According to r2SCAN meta-GGA, AlNb<sub>3</sub>(AsO<sub>4</sub>)<sub>6</sub> in R3, No. 146 has a Pugh's ratio B/G of 1.19, a longitudinal wave speed c<sub>L</sub> of 4.73 km s⁻¹, a shear sound velocity of 2.98 km s⁻¹, an average sound velocity of 3.28 km s⁻¹, a T<sub>Debye</sub> of 396 K and an amorphous limit of the lattice thermal conductivity of 0.98 W/m-K.
At the r2SCAN meta-GGA level, Y2CoZnC in P4/mmm shows a n(C 2p) per atom summed over filled states of 3.4 and a DOS-weighted average of E − E<sub>F</sub> over occupied C 2p states of -3.56 eV.